Computed values

gas-phase reaction TiF2 → TiF + F / a collision-limit estimate on ωB97M(2)//PBE0-D3(BJ) (remark: not checked against measurements) / upper-bound log10 k(p→∞) at 200 °C, with k in s⁻¹ -52.4 / upper-bound log10 k(p→∞) at 300 °C, with k in s⁻¹ -40.4 / upper-bound log10 k(p→∞) at 400 °C, with k in s⁻¹ -32.0